First-principles data

| Formula | Symmetry | Case | Method | Remark | Result | measured |
|---|---|---|---|---|---|---|
| ZrSi7C8 | P3m1 | - | DFT-PBE | - | mean atomic volume 11.2 Å3/atom | - |
| CoPdNiSi6 | Imm2 | - | DFT-PBEsol | - | mean atomic volume 13.6 Å3/atom | - |
| W3O5Se4 | Amm2 | at 1.5 GPa | DFT (LDA) | - | mean atomic volume 20.2 Å3/atom | - |
| HfSnS2Se2 | P3m1 | +2% biaxial strain in the (0001) plane | r2SCAN+rVV10 | - | theoretical direct band gap 1.283 eV | - |
| HfSnO4 | P4/mmm | at 12 GPa | rSCAN | - | theoretical energy gap 1.63 eV | - |
| ordered InTe0.5Se0.5 | - | nanosheet, +1% uniaxial strain in its plane, at right angles to a shortest lattice vector | SevenNet-l3i5 (machine-learned potential) | - | total energy per atom referenced to zero strain 0.394 meV per atom; uniaxial membrane stress (negative in compression) 0.329 N/m | - |
| MnFe2Ni3 | P2/m | +2% biaxial strain in the (001) plane | DFT-PBE | - | unit cell dimension a 4.429 Å; b-axis lattice constant 2.642 Å; c-axis lattice parameter 6.131 Å; mass per unit volume 7.938 g/cm^3; mean NN distance 2.487 Å; min. Fe–1NN distance 2.434 Å | - |
| Co2PtNi | Pmmm | on the lattice of Co2PtPd | DFT-PBEsol | - | density of states within about 0.2 eV of the Fermi energy 1.249 states/eV per atom; Fermi velocity averaged over the Fermi surface 2.592 10⁵ m/s; DOS spin polarization near E_F -73.88 %; highest spin moment of any atom 1.863 μ_B; polarization-averaged intraband plasma energy 5.793 eV; direction-averaged ρλ 7.169 10⁻¹⁶ Ω m² | - |
| ScAlO3 | R32 | -1.5% biaxial strain in the (11-20) plane | DFT-PBEsol | - | unit cell dimension a 5.022 Å; c-axis lattice parameter 13.36 Å; mass per unit volume 4.040 g/cm^3; mean NN distance 1.936 Å; min. O–1NN distance 1.887 Å; longest center-to-vertex distance in the O coordination polyhedron 2.006 Å | unstrained ScAlO3 (perovskite, Pnma): density = 4.28 g/cm³ |
| ordered TaW0.5Mo0.5C2 | Amm2 | -1.5% biaxial strain in the (010) plane | DFT-PBEsol | - | density of states within about 0.2 eV of the Fermi energy 0.610 states/eV per atom; total energy per atom referenced to zero strain 11.84 meV per atom; mean in-plane normal stress in the tension-positive convention -11.99 GPa | - |
| ordered W0.5Mo0.5S2 | Pm | -0.5% biaxial strain in the (001) plane | PBE+D3(BJ) | - | wavenumber of the lowest-lying optical phonon at the Brillouin zone centre (negative if imaginary) 150.6 cm-1; average ε_∞ 12.31; long-wavelength refractive index n_∞ averaged over polarisation directions 3.509 | - |
| PdPt3Ge4 | Pm | +0.75% biaxial strain in the (010) plane | DFT-PBE | - | longest center-to-vertex distance in the Ge coordination polyhedron 2.709 Å; lattice strain Δd/d_0 of the (010) planes -0.905 % | - |
| ordered Sc0.5Al0.5N | P4/mmm | +1.6% biaxial strain in the (100) plane | DFT-PBEsol | - | total energy per atom referenced to zero strain 8.280 meV per atom; mean in-plane normal stress in the tension-positive convention 8.162 GPa | - |
| Sr2MnS3O9 | P-1 | - | PBE+U | - | highest spin moment of any atom 4.630 μ_B | - |
| SnNb2Se6 | - | nanosheet | DFT-PBE | - | E_vac − E_F 5.12 eV | - |
| Na2Hg2CTe | P-6m2 | - | DFT (r2SCAN) | - | density of states within about 0.2 eV of the Fermi energy 0.305 states/eV per atom | - |
| NaTaSO2 | P4/mmm | +2% biaxial strain in the (110) plane, other dimensions held | MACE-MPA-0+D3(BJ) (machine-learned potential) | - | total energy per atom referenced to zero strain 11.29 meV per atom; mean in-plane normal stress in the tension-positive convention 5.528 GPa | - |
| ordered KBr0.5I0.5 | P4/mmm | - | DFT-PBE | without LO-TO splitting | highest-frequency Γ mode without LO–TO splitting 132 cm-1 | - |
| Zr4Al3C6 | P6_3/mmc | -1% uniaxial strain along [11-20] | DFT (r2SCAN) | - | unit cell dimension a 3.345 Å; c-axis lattice parameter 33.10 Å; mass per unit volume 5.395 g/cm^3; mean NN distance 2.162 Å; min. Al–1NN distance 1.925 Å; longest center-to-vertex distance in the Al coordination polyhedron 2.053 Å | - |
| SbSn2 | P2 | - | DFT (r2SCAN) | doubtful: it includes the strain energy of another functional's geometry | ΔE_f 0.14 eV/atom | - |
| ordered Mg0.5Zn0.5O | R3m | -2.25% biaxial strain in the (10-10) plane, other dimensions held | DFT-PBEsol | - | total energy per atom referenced to zero strain 12.27 meV per atom; mean in-plane normal stress in the tension-positive convention -7.384 GPa | - |
| MnS2 | - | nanosheet | revPBE | not the ground state | net magnetic moment μ 0.86 μB/atom | - |
| ordered HgTe0.375Se0.25S0.375 | P4mm | - | SevenNet-0 (machine-learned potential) | - | wavenumber of the lowest-lying optical phonon at the Brillouin zone centre (negative if imaginary) -46.11 cm-1 | - |
| Ba2PCl | R-3m | +3% biaxial strain in the (10-10) plane, other dimensions held | DFT-PBEsol | - | mean NN distance 3.216 Å; min. Cl–1NN distance 3.394 Å; longest center-to-vertex distance in the Cl coordination polyhedron 3.461 Å | - |